First-principles data

According to BSE on r2SCAN, AsN9 (P21/c) (element: N, site: N2) has an energy of the first N K-edge peak below the conduction band minimum (BSE) of 2.6 eV and a N K-edge linear dichroism of 6.46 Mb.